Simulation summary

MnS2 [P63mc, No. 186], -1.2% (0001) biaxial strain by rev-vdW-DF2 -> total magnetic moment per atom 0.9 μB per atom
TiNbRh6Pb4 [Cmmm, No. 65] by DFT-PBEsol -> computed band-gap energy 0.0 eV
TiRh2Al [P4/mmm] by DFT-r2SCAN -> ΔE_f -1.0 eV atom⁻¹
C10H12Cl2AgN4O2 [P-1], at 1.5 GPa by rVV10 -> atomic volume 10 Å³ per atom